Calculated properties

Task: estimate the r²SCAN with independent particles and G0W0's gap result for CaYTa2O3N3 (No. 146) (gap: G0W0, wavelength: 589, thickness: 500).
Answer: difference in optical absorption threshold between polarizations 0.03 eV, α at λ = 589 nm 0.00 per μm, photovoltaic efficiency limit for an absorber thickness of 500 nm 1.9 %, independent-particle electronic dielectric constant 6.30 and Abbe number 12.5

Q: What does DFT-PBEsol give for Sc4SiPS2 (001) (No. 139)?
A: The surface energy γ is 0.87 J/m^2.

Q: What does DFT-r2SCAN give for Ba2LaZnTe2 (No. 164)?
A: The bulk modulus B0 is 31 GPa.

Task: estimate the r²SCANh result for SrCaTa2Nb2O12 (No. 147) (remark: without LO-TO splitting).
Answer: highest optical phonon frequency at Γ 798 cm⁻¹

Q: What does DFT-r2SCAN give for the (100) surface of Ru3OsSi4 (Im-3m)?
A: The surface energy γ is 1.92 J/m^2.

Task: estimate the DFT-r2SCAN result for Be2SiO4 (R-3) (temperature: 300).
Answer: lattice thermal conductivity κL in the c direction at 300 K from the phonon BTE with the r2SCAN functional 80.83 W/m·K and r2SCAN-calculated κph/CLTE at T = 300 K 19.69 MW/m

Task: estimate the DFT-r2SCAN result for Sr4Ti3TaO12 (Im-3m).
Answer: calculated density 5.87 g/cm3, energy relative to competing phases 2 meV/atom, cohesion energy 6.57 eV atom⁻¹ and density of states at the Fermi energy 0.20 per eV per atom

Q: What does r²SCAN+rVV10 give for Ba3Dy2Ag2O5Te2 (No. 36)?
A: The calculated density is 7.29 g/cm3 and the energy relative to competing phases is 24 meV/atom.

Q: What does DFT-r2SCAN give for Mo2Al2GeSi (No. 99)?
A: The cell volume per atom is 14.7 A^3/atom.

Task: estimate the DFT-r2SCAN result for NaCo2As2 (No. 139).
Answer: ρph(300 K) along the best-conducting direction (r2SCAN) 26.00 μΩ cm, ρ_max/ρ_min over crystal directions in r2SCAN 2.62, phonon-limited resistivity at 77 K from the Ziman formula (r2SCAN) 5.52 μΩ cm, temperature coefficient of the phonon-limited resistivity at 300 K in r2SCAN 0.360 % per K, electron momentum relaxation time at 300 K (Drude model) 13.0 fs and ħω_p (r²SCAN) 3.39 eV

Q: What does Boltzmann equation in the hybrid HSE06, with V's mass set to 24.3 give for vanadium monoxide (No. 59) (temperature: 300, mass of: V, mass: 24.3) (remark: without scattering by spins)?
A: The lattice thermal conductivity along the b axis at 300 K from the Boltzmann transport equation in HSE06 with the atomic mass of one element changed is 89.00 W/m·K and the κ_lat,c (300 K, BTE, HSE06, mass substitution on one element) is 78.53 W/m·K.

Q: What does r²SCAN+rVV10 give for Cs6CdPb8 (Pa-3)?
A: The shear modulus is 3 GPa and the Young's modulus is 9 GPa.

Q: What does r²SCAN+rVV10 give for BaSrIn4I8 (I-4)?
A: The shear modulus is 7 GPa and the Young's modulus is 18.9 GPa.

Task: estimate the a photodiode's simulation (drift-diffusion, with HSE06's gap and AMSET on r²SCAN's bands) result for rhombohedral caesium germanium chloride (No. 160) (wavelength: 430, thickness: 500, diameter: 20, bias: 1.2, gap: HSE06, bands: semilocal).
Answer: PD bandwidth 16.48 GHz, quantum efficiency η at λ = 430 nm 98 %, bandwidth-efficiency product 16.10 GHz and photodiode saturation current density 3454.0 A/cm²

Task: estimate the r²SCAN+rVV10, for the best-conducting or the mean polarisation result for AlTiN2 (No. 123).
Answer: lowest plasmon excitation energy (polarization-averaged or polarized along the best-conducting direction) 2.26 eV

Task: estimate the DFT-HSE06 result for Tl2SrSb4Si4O20 (No. 7).
Answer: calculated smallest valence-to-conduction band separation at the same k-point 4.54 eV